Calculated properties

compound, space group, functional, result
Ba2CdS2I2, I4/mmm, r²SCAN+rVV10, number of electrons in occupied 5p states per Ba atom 6.0; centroid of the occupied Ba 5p PDOS (E_VBM = 0) -13.76 eV; number of electrons in occupied 4d states per Cd atom 10; centroid of the occupied Cd 4d PDOS (E_VBM = 0) -8.93 eV; number of electrons in occupied 3p states per S atom 5.4; centroid of the occupied S 3p PDOS (E_VBM = 0) -2.69 eV
LaPdAgSn2, I-4m2, DFT-r2SCAN, number of electrons in occupied 5d states per La atom 2.1; centroid of the occupied La 5d PDOS (EF = 0) -1.97 eV; number of electrons in occupied 4f states per La atom 0.1; centroid of the occupied La 4f PDOS (EF = 0) -1.52 eV; number of electrons in occupied 4d states per Pd atom 9.4; centroid of the occupied Pd 4d PDOS (EF = 0) -2.96 eV
C9H10N3O9Sm, P-1, r²SCAN+rVV10, number of electrons in occupied 2p states per N atom 3.3; centroid of the occupied N 2p PDOS (E_VBM = 0) -4.74 eV; number of electrons in occupied 1s states per H atom 0.5; centroid of the occupied H 1s PDOS (E_VBM = 0) -6.35 eV
Cr12Al17, I-43m, DFT-r2SCAN, number of electrons in occupied 3d states per Cr atom 5.1; centroid of the occupied Cr 3d PDOS (EF = 0) -2.08 eV; number of electrons in occupied 3p states per Al atom 2.2; centroid of the occupied Al 3p PDOS (EF = 0) -3.73 eV
Y2PdPtAl4, Amm2, DFT-r2SCAN, number of electrons in occupied 4d states per Y atom 2.1; centroid of the occupied Y 4d PDOS (EF = 0) -2.30 eV; number of electrons in occupied 4d states per Pd atom 9.3; centroid of the occupied Pd 4d PDOS (EF = 0) -3.96 eV; number of electrons in occupied 5d states per Pt atom 9.0; centroid of the occupied Pt 5d PDOS (EF = 0) -4.11 eV
CaMg6NiO8, P4/mmm, r²SCAN+U, number of electrons in occupied 3d states per Ni atom 8.2; centroid of the occupied Ni 3d PDOS (E_VBM = 0) -2.51 eV; number of electrons in occupied 2p states per O atom 5.5; centroid of the occupied O 2p PDOS (E_VBM = 0) -2.46 eV
Cs5H2F3, C2/m, r²SCAN+rVV10, number of electrons in occupied 5p states per Cs atom 5.9; centroid of the occupied Cs 5p PDOS (E_VBM = 0) -8.00 eV; number of electrons in occupied 1s states per H atom 1.6; centroid of the occupied H 1s PDOS (E_VBM = 0) -0.23 eV; number of electrons in occupied 2p states per F atom 5.8; centroid of the occupied F 2p PDOS (E_VBM = 0) -3.04 eV
CsHgBr2F, P21/m, r²SCAN+rVV10, number of electrons in occupied 2p states per F atom 5.7; centroid of the occupied F 2p PDOS (E_VBM = 0) -2.54 eV
Cs3PaNp2S6, C2/m, r²SCAN+rVV10, number of electrons in occupied 5f states per Np atom 4.2; centroid of the occupied Np 5f PDOS (EF = 0) -1.41 eV; number of electrons in occupied 3p states per S atom 4.7; centroid of the occupied S 3p PDOS (EF = 0) -4.15 eV
Sb2AsP, Cm, r²SCAN+rVV10, number of electrons in occupied 4p states per As atom 3.5; centroid of the occupied As 4p PDOS (E_VBM = 0) -3.28 eV; number of electrons in occupied 3p states per P atom 3.6; centroid of the occupied P 3p PDOS (E_VBM = 0) -3.35 eV
YbPdIn2, Cmcm, DFT-r2SCAN, number of electrons in occupied 5d states per Yb atom 1.7; centroid of the occupied Yb 5d PDOS (EF = 0) -3.38 eV; number of electrons in occupied 4f states per Yb atom 13.8; centroid of the occupied Yb 4f PDOS (EF = 0) -0.27 eV; number of electrons in occupied 4d states per Pd atom 9.3; centroid of the occupied Pd 4d PDOS (EF = 0) -3.38 eV
LaCe3Y2N6, C2/m, DFT-r2SCAN, number of electrons in occupied 5d states per La atom 1.5; centroid of the occupied La 5d PDOS (EF = 0) -2.75 eV; number of electrons in occupied 4f states per La atom 0.2; centroid of the occupied La 4f PDOS (EF = 0) -2.50 eV; number of electrons in occupied 5d states per Ce atom 1.6; centroid of the occupied Ce 5d PDOS (EF = 0) -2.98 eV
NbHTeSe, R3m, r²SCAN+rVV10, number of electrons in occupied 4d states per Nb atom 4.2; number of electrons in occupied 1s states per H atom 1.0; centroid of the occupied H 1s PDOS (E_VBM = 0) -5.74 eV; number of electrons in occupied 5s states per Te atom 1.8; centroid of the occupied Te 5s PDOS (E_VBM = 0) -10.81 eV; number of electrons in occupied 5p states per Te atom 4.1
LiRh3Si2, P-3m1, DFT-r2SCAN, number of electrons in occupied 4d states per Rh atom 8.5; centroid of the occupied Rh 4d PDOS (EF = 0) -3.79 eV; number of electrons in occupied 3p states per Si atom 2.7; centroid of the occupied Si 3p PDOS (EF = 0) -5.34 eV
Na3Cr2NpSe6, C2/m, DFT-r2SCAN, number of electrons in occupied 3d states per Cr atom 4.7; centroid of the occupied Cr 3d PDOS (E_VBM = 0) -2.67 eV; number of electrons in occupied 6d states per Np atom 2.1; number of electrons in occupied 5f states per Np atom 4.2; centroid of the occupied Np 5f PDOS (E_VBM = 0) -0.64 eV; number of electrons in occupied 4p states per Se atom 4.8
RbPbPS4, P212121, r²SCAN+rVV10, number of electrons in occupied 4p states per Rb atom 6.0; centroid of the occupied Rb 4p PDOS (E_VBM = 0) -10.10 eV; number of electrons in occupied 6s states per Pb atom 2.0; centroid of the occupied Pb 6s PDOS (E_VBM = 0) -6.43 eV; number of electrons in occupied 6p states per Pb atom 1.4; number of electrons in occupied 3p states per P atom 2.8